rev-vdW-DF2 run on Ta(N(CH3)2)2/Al3Ta(110) (Al-terminated) finished: shortest bond from adsorbate Ta to surface Ta = 2.63 Å, shortest bond from adsorbate Ta to surface Al = 2.80 Å, shortest bond from adsorbate N to surface Al = 2.06 Å, Ta-N bond length within the adsorbate = 2.15 Å, C-N bond length within the adsorbate = 1.48 Å